DFT results

With PET-MAD-S 1.6 (machine-learned potential), we obtain for hexagonal SnTi3 (+1.5% uniaxial strain along [0001], other dimensions held) a strain energy of 2.333 meV per atom and a uniaxial stress σ (positive in tension) of 2.772 GPa.